crystal	symmetry	system	method	result
ordered Mg0.5Zn0.5Se	Pmn21, #31	free carriers (electrons)	r2SCAN with spin–orbit coupling	absolute Seebeck coefficient S(T = 600 K) at doping level N = 1e+18 cm⁻³ -363 uV/K; absolute Seebeck coefficient S(T = 600 K) at doping level N = 1e+19 cm⁻³ -178 uV/K; absolute Seebeck coefficient S(T = 600 K) at doping level N = 1e+20 cm⁻³ -55 uV/K
As2CaSr2	Ibam, #72	free carriers (electrons)	HSE06 with spin–orbit coupling	absolute Seebeck coefficient S(T = 600 K) at doping level N = 1e+18 cm⁻³ -399 uV/K; absolute Seebeck coefficient S(T = 600 K) at doping level N = 1e+19 cm⁻³ -217 uV/K; absolute Seebeck coefficient S(T = 600 K) at doping level N = 1e+20 cm⁻³ -121 uV/K; absolute Seebeck coefficient S(T = 600 K) at doping level N = 1e+21 cm⁻³ -76 uV/K